Compound & Case & Method & Remark & Axial ⁹¹Zr hyperfine coupling b (A∥ = a + 2b) [MHz] \\
\hline
monoclinic ZrO2 & O self-interstitial next to a Ta atom occupying a Zr lattice site, charge 0, spin 1/2, about C1 symmetry, nucleus: Zr with 7 O at 2.06 to 2.30 Å, 3.12 Å from the atom with the most spin & HSE & this charge is never the stable one; the isotropic part lacks core polarization & 0.23 \\